Calculated properties

r2SCAN predicts that Na3TiCo2O6 [C2/m] (remark: doubtful: the cell and its end members may not have kept one structure) has an energy relative to the composition-weighted average of NaCoO2 and NaTiO2 in their R-3m forms of -55.67 meV/atom.